First-principles data

monoclinic HfO2, (v_O + Ba_Hf) complex, charge +1, spin 1/2, on the O site with 3 Hf at a mean 2.08 Å, about C1 symmetry, nucleus: Hf with 7 O at 2.05 to 2.19 Å, 2.07 Å from the atom with the most spin / DD-PBE0 on HSE06 geometries (remark: this charge is never the stable one; the isotropic part lacks core polarization) / isotropic component of the ¹⁷⁷Hf hyperfine tensor: -24.9 MHz / axial part (A∥ − A_iso)/2 of the ¹⁷⁷Hf hyperfine tensor: 0.64 MHz